gas-phase dissociative ionization e⁻ + SbH2(NEt2) → SbH2⁺ + NEt2 + 2 e⁻; B2GP-PLYP-D3(BJ)//ωB97X-D3(BJ) (remark: not checked against measurements); reaction threshold energy from thermochemistry at 0 K: 10.63 eV
gas-phase dissociative electron attachment e⁻ + MnCp(CO)2(PF3) → Mn(CO)2(PF3) + Cp⁻; ωB97M-V//ωB97X-D3(BJ) (remark: not checked against measurements; the double hybrid and the other functionals disagree); reaction threshold energy from thermochemistry at 0 K: 2.99 eV
the gas-phase dissociative electron attachment e⁻ + ZrCl3(NSi2H6) → ZrCl2(NSi2H6) + Cl⁻; CCSD(T)//ωB97X-D3(BJ) (remark: not checked against measurements); reaction threshold energy from thermochemistry at 0 K: 1.48 eV
gas-phase dissociative ionization e⁻ + MgH(NMe2) → MgH + NMe2⁺ (rearranged) + 2 e⁻; r2SCAN-D4//ωB97X-D3(BJ) (remark: not checked against measurements); reaction threshold energy from thermochemistry at 0 K: 8.61 eV
the gas-phase dissociative ionization e⁻ + SnF(hmds) → SnF⁺ + hmds + 2 e⁻, hmds: bis(trimethylsilyl)amido; PBE0-D3(BJ)//ωB97X-D3(BJ) (remark: not checked against measurements); reaction threshold energy from thermochemistry at 0 K: 10.76 eV
gas-phase dissociative electron attachment e⁻ + Cu(acac)(thf) → Cu(acac)⁻ + THF, acac: acetylacetonato, thf: tetrahydrofuran; r2SCAN-D4//ωB97X-D3(BJ) (remark: not checked against measurements); reaction threshold energy from thermochemistry at 0 K: 0.47 eV
the gas-phase ion-pair formation e⁻ + Pt(MeCp)HMe2 → Pt(MeCp)Me2⁺ + H⁻ + e⁻; r2SCAN-D4//ωB97X-D3(BJ) (remark: not checked against measurements); reaction threshold energy from thermochemistry at 0 K: 8.75 eV
gas-phase dissociative ionization e⁻ + YH(OiPr)2 → YH(OiPr)⁺ + OiPr + 2 e⁻; PBE0-D3(BJ)//ωB97X-D3(BJ) (remark: not checked against measurements); reaction threshold energy from thermochemistry at 0 K: 10.41 eV
the gas-phase dissociative ionization e⁻ + ScCl2(OtBu) → ScCl2 + OtBu⁺ (rearranged) + 2 e⁻; r2SCAN-D4//ωB97X-D3(BJ) (remark: not checked against measurements); reaction threshold energy from thermochemistry at 0 K: 11.05 eV
gas-phase dissociative ionization e⁻ + Ti(SiH3)(NMe2)3 → Ti(SiH3)(NMe2)2 + NMe2⁺ (rearranged) + 2 e⁻; r2SCAN-D4//ωB97X-D3(BJ) (remark: not checked against measurements); reaction threshold energy from thermochemistry at 0 K: 9.56 eV
electron-impact ion-pair formation from gas-phase NbF2Cl3 giving NbFCl3⁺ and F⁻; CCSD(T)//ωB97X-D3(BJ) (remark: not checked against measurements; some of this molecule's thresholds have a large triples correction); reaction threshold energy from thermochemistry at 0 K: 9.30 eV
gas-phase EI fragmentation TeH(NiPr2) + e⁻ → [NiPr2]⁺ (rearrangement ion) + TeH + 2e⁻; PBE0-D3(BJ)//ωB97X-D3(BJ) (remark: not checked against measurements); reaction threshold energy from thermochemistry at 0 K: 6.21 eV